DFT results

Task: estimate the r2SCAN+rVV10 result for the removal of one surface atom as NF3(g) on ZrN(100), starting from the clean surface, with 4.8 N per nm² each exchanged for 3 F (A = 0.84 nm² per surface cell) (remark: not checked against measurements; a rebuilt layer, which a real surface needn't reach; an upper bound; its electronic state is in doubt; r2SCAN+rVV10's magnetism here may be an artefact).
Answer: removal energy at the easiest site found, with any ligands taken from the surface 17.75 eV

Task: estimate the HSE06//r2SCAN+rVV10 result for the removal of one surface atom as GeBr4(g) on Ge(100)-(2×1), with one H on each dimer atom, after replacing 6.3 H per nm² by Br (1.28 nm² cell) (remark: not checked against measurements; an upper bound).
Answer: removal energy at the easiest site found, with any ligands taken from the surface 4.03 eV

Task: estimate the RPBE//r2SCAN+rVV10 result for the removal of one surface atom as CoCl3(g) on initially bare Co(0001), after adsorbing 14.3 Cl per nm² (0.63 nm² cell) (remark: not checked against measurements; a rebuilt layer, which a real surface needn't reach; an upper bound).
Answer: removal energy at the easiest site found, with any ligands taken from the surface -0.22 eV

Task: estimate the r2SCAN+rVV10 result for the removal of one surface atom as SiF4(g) on 4H-SiC(000-1):H (1 ML H on the top C layer) after substitution of 6.1 H nm⁻² by F (A = 0.98 nm² per surface cell) (remark: not checked against measurements; a rebuilt layer, which a real surface needn't reach; an upper bound; on the hexagonally stacked one of this polytype's two terraces).
Answer: removal energy at the easiest site found, with any ligands taken from the surface 9.01 eV

Task: estimate the rev-vdW-DF2//r2SCAN+rVV10 result for the removal of one surface atom as Ir(g) on initially clean Ir(100) after adsorption of 6.8 N atoms per nm² (A = 1.18 nm² per surface cell) (remark: not checked against measurements; an upper bound).
Answer: removal energy at the easiest site found, with any ligands taken from the surface 8.29 eV

Q: What does rev-vdW-DF2//r2SCAN+rVV10 give for the removal of one surface atom as SiF4(g) on Si(111) with a full OH monolayer on the surface Si atoms, after 7.8 nm⁻² of the OH have been replaced by F (A = 1.15 nm² per surface cell) (remark: not checked against measurements; an upper bound)?
A: The removal energy at the easiest site found, with any ligands taken from the surface is 4.44 eV.

Task: estimate the HSE06//r2SCAN+rVV10 result for the removal of one surface atom as NH3(g) on amorphous Si2N2O with 1.7 NH2, 3.4 OH and 3.4 NH per nm², after adsorbing 3.4 HF per nm² (1.18 nm² cell) (remark: not checked against measurements; a rebuilt layer, which a real surface needn't reach; an upper bound; one patch of a glass that a learned potential made; the starting surface has a lower form).
Answer: removal energy at the easiest site found, with any ligands taken from the surface 0.50 eV

Task: estimate the RPBE//r2SCAN+rVV10 result for the removal of one surface atom as InI3(g) on InP(110) + 12.2 I/nm² (adsorbed on the bare surface) (A = 1.47 nm² per surface cell) (remark: not checked against measurements; a lower structure may exist; a rebuilt layer, which a real surface needn't reach; an upper bound).
Answer: removal energy at the easiest site found, with any ligands taken from the surface -0.97 eV

Task: estimate the RPBE//r2SCAN+rVV10 result for the removal of one surface atom as WCl3(g) on W(110), with half a layer of O in threefold hollows (2×1), after adsorbing 14.2 Cl per nm² (1.13 nm² cell) (remark: not checked against measurements; a rebuilt layer, which a real surface needn't reach; an upper bound).
Answer: removal energy at the easiest site found, with any ligands taken from the surface 1.58 eV

Q: What does r2SCAN+rVV10 give for the removal of one surface atom as PdCl2(g) on initially clean Pd(100) after adsorption of 9.9 Cl atoms per nm² (A = 1.21 nm² per surface cell) (remark: not checked against measurements; an upper bound; its electronic state is in doubt; r2SCAN+rVV10's magnetism here may be an artefact)?
A: The removal energy at the easiest site found, with any ligands taken from the surface is 2.94 eV.

Task: estimate the rev-vdW-DF2//r2SCAN+rVV10 result for the removal of one surface atom as H2O(g) on hydroxylated α-Al2O3(1-102), with 4.1 terminal OH and 4.1 bridging OH per nm², after adsorbing 3.3 HCl per nm² (A = 1.22 nm² per surface cell) (remark: not checked against measurements; an upper bound; the starting surface has a lower form).
Answer: removal energy at the easiest site found, with any ligands taken from the surface 1.47 eV

Task: estimate the r2SCAN+rVV10 result for the removal of one surface atom as RhCl3(g) on initially clean Rh(111) after adsorption of 4.0 Cl atoms per nm² (A = 0.75 nm² per surface cell) (remark: not checked against measurements; an upper bound; its electronic state is in doubt; r2SCAN+rVV10's magnetism here may be an artefact).
Answer: removal energy at the easiest site found, with any ligands taken from the surface 8.44 eV

Q: What does rev-vdW-DF2//r2SCAN+rVV10 give for the removal of one surface atom as HfF4(g) on HfN(100) + 4.9 F/nm² (adsorbed on the bare surface) (A = 0.81 nm² per surface cell) (remark: not checked against measurements; an upper bound; r2SCAN+rVV10's magnetism here may be an artefact)?
A: The removal energy at the easiest site found, with any ligands taken from the surface is 5.41 eV.

Task: estimate the r2SCAN+rVV10 result for the removal of one surface atom as NH3(g) on GaN(10-10) + 6.1 H/nm² (adsorbed on the bare surface) (A = 0.99 nm² per surface cell) (remark: not checked against measurements; an upper bound).
Answer: removal energy at the easiest site found, with any ligands taken from the surface 3.98 eV

Task: estimate the rev-vdW-DF2//r2SCAN+rVV10 result for the removal of one surface atom as SrF2(g) on bare tetragonal SrTiO₃(001), TiO₂-ended, after 5.0 O per nm² were each replaced by 2 F (A = 1.21 nm² per surface cell) (remark: not checked against measurements; a rebuilt layer, which a real surface needn't reach; an upper bound; the slab may be too thin).
Answer: removal energy at the easiest site found, with any ligands taken from the surface 5.43 eV